Computed values

Formula	Symmetry	Functional	Result
monoclinic C<sub>10</sub>H<sub>8</sub>Cl<sub>2</sub>HgN<sub>2</sub>S<sub>2</sub>	No. 15	r2SCAN + SOC	spin splitting of the valence band 0.00 meV; linear-in-k valence-band spin-splitting parameter 0.00 eV Å; spin splitting of the conduction band 0.00 meV; linear spin-splitting coefficient of the conduction band 0.00 eV Å
orthorhombic Ag<sub>3</sub>VO<sub>4</sub>	No. 31	r2SCAN + SOC	spin splitting of the valence band 0.00 meV; spin splitting of the conduction band 0.00 meV
monoclinic SrAg<sub>2</sub>SnF<sub>8</sub>	No. 10	r2SCAN + SOC	spin splitting of the valence band 0.00 meV; linear-in-k valence-band spin-splitting parameter 0.00 eV Å; spin splitting of the conduction band 0.00 meV; linear spin-splitting coefficient of the conduction band 0.00 eV Å
cubic Ca<sub>3</sub>Al<sub>2</sub>Si<sub>3</sub>O<sub>12</sub>	No. 230	r2SCAN + SOC	spin splitting of the valence band 0.00 meV; linear-in-k valence-band spin-splitting parameter 0.00 eV Å; spin splitting of the conduction band 0.00 meV; linear spin-splitting coefficient of the conduction band 0.00 eV Å
TlBi2O4Cl	P4/mmm	r2SCAN + SOC	spin splitting of the valence band 0.00 meV; linear-in-k valence-band spin-splitting parameter 0.00 eV Å; spin splitting of the conduction band 0.00 meV; linear spin-splitting coefficient of the conduction band 0.00 eV Å
trigonal Ca<sub>2</sub>In<sub>2</sub>S<sub>5</sub>	No. 164	r2SCAN + SOC	spin splitting of the valence band 0.00 meV; linear-in-k valence-band spin-splitting parameter 0.00 eV Å; spin splitting of the conduction band 0.00 meV; linear spin-splitting coefficient of the conduction band 0.00 eV Å
monoclinic Ca<sub>3</sub>MoO<sub>6</sub>	No. 12	r2SCAN + SOC	spin splitting of the valence band 0.00 meV; linear-in-k valence-band spin-splitting parameter 0.00 eV Å; spin splitting of the conduction band 0.00 meV; linear spin-splitting coefficient of the conduction band 0.00 eV Å
Ba4SbPO	I4mm	r2SCAN + SOC	spin splitting of the valence band 0.00 meV; spin splitting of the conduction band 0.00 meV
CsAsSe2	Pbca	r2SCAN + SOC	spin splitting of the valence band 0.00 meV; linear-in-k valence-band spin-splitting parameter 0.00 eV Å; spin splitting of the conduction band 0.00 meV; linear spin-splitting coefficient of the conduction band 0.00 eV Å
monoclinic CsLiPbS<sub>2</sub>	No. 12	r2SCAN + SOC	spin splitting of the valence band 0.00 meV; linear-in-k valence-band spin-splitting parameter 0.00 eV Å; spin splitting of the conduction band 0.00 meV; linear spin-splitting coefficient of the conduction band 0.00 eV Å
monoclinic NaP<sub>3</sub>O<sub>8</sub>	No. 12	r2SCAN + SOC	spin splitting of the valence band 0.00 meV; linear-in-k valence-band spin-splitting parameter 0.00 eV Å; spin splitting of the conduction band 0.00 meV; linear spin-splitting coefficient of the conduction band 0.00 eV Å
rhombohedral Cs<sub>4</sub>BeBi<sub>2</sub>	No. 166	r2SCAN + SOC	spin splitting of the valence band 0.00 meV; linear-in-k valence-band spin-splitting parameter 0.00 eV Å; spin splitting of the conduction band 0.00 meV; linear spin-splitting coefficient of the conduction band 0.00 eV Å
triclinic Pd<sub>4</sub>Te<sub>3</sub>Br<sub>4</sub>	No. 2	r2SCAN + SOC	spin splitting of the valence band 0.00 meV; linear-in-k valence-band spin-splitting parameter 0.00 eV Å; spin splitting of the conduction band 0.00 meV; linear spin-splitting coefficient of the conduction band 0.00 eV Å
monoclinic Tl<sub>3</sub>Cd<sub>2</sub>SbO<sub>6</sub>	No. 12	r2SCAN + SOC	spin splitting of the valence band 0.00 meV; linear-in-k valence-band spin-splitting parameter 0.00 eV Å; spin splitting of the conduction band 0.00 meV; linear spin-splitting coefficient of the conduction band 0.00 eV Å
trigonal Ba<sub>2</sub>(BO<sub>3</sub>)Br	No. 164	r2SCAN + SOC	spin splitting of the valence band 0.00 meV; linear-in-k valence-band spin-splitting parameter 0.00 eV Å; spin splitting of the conduction band 0.00 meV; linear spin-splitting coefficient of the conduction band 0.00 eV Å
triclinic C<sub>14</sub>H<sub>15</sub>NO<sub>2</sub>S	No. 2	r2SCAN + SOC	spin splitting of the valence band 0.00 meV; linear-in-k valence-band spin-splitting parameter 0.00 eV Å; spin splitting of the conduction band 0.00 meV; linear spin-splitting coefficient of the conduction band 0.00 eV Å